| Compound | Symmetry | Case | Theory | Remark | Electron work function [eV] |
|---|---|---|---|---|---|
| Pt<sub>2</sub>HfMgSr (100) surface | I-4m2, No. 119 | thickness t = 4.3 Å | PBEsol | - | 3.08 |
| V5Se4 | I4/m | (101) surface, 6.2 Å film | PBEsol | - | 3.94 |
| CuCrS<sub>2</sub> (copper chromium disulfide) | R3m, No. 160 | (11-20)-oriented surface, thickness t = 5.2 Å | WC | - | 4.96 |
| Cu<sub>2</sub>Sr<sub>3</sub>Ge<sub>3</sub> (001) surface | Cmcm, No. 63 | thickness t = 7.9 Å | r²SCAN+rVV10 | - | 3.68 |
| Al<sub>4</sub>RhIr<sub>3</sub> (100) surface | I4/mmm, No. 139 | thickness t = 4.2 Å | HSE06 | - | 4.97 |
| Zn<sub>3</sub>YMg<sub>3</sub> (0001) surface | P6<sub>3</sub>/m, No. 176 | thickness t = 9.1 Å | r²SCAN+D3(BJ)-ATM | - | 3.72 |
| ZnNiAs (001) surface | P4/nmm, No. 129 | thickness t = 11.0 Å | PBEsol | - | 4.51 |
| Cu<sub>2</sub>Ge<sub>3</sub>O<sub>8</sub> (100) surface | C2/m, No. 12 | thickness t = 14.4 Å | PBEsol | not the ground state | 6.09 |
| HfY<sub>2</sub>P<sub>3</sub> (110) surface | I4/mmm, No. 139 | thickness t = 13.6 Å | r²SCAN+SOC | - | 3.38 |
| Cu<sub>2</sub>Ag<sub>7</sub> (100) surface | P-1, No. 2 | thickness t = 9.3 Å | r²SCAN+SOC | - | 4.11 |
| AlGa<sub>2</sub>Ru<sub>3</sub> | - | (010) film, ≈13-Å-thick layer, film plane {110} in the underlying cubic frame, outermost Ga exchanged for Si | HISS | - | 4.78 |
| AgTiZr (001) surface | P4/nmm, No. 129 | thickness t = 9.3 Å | HSE06 | - | 4.14 |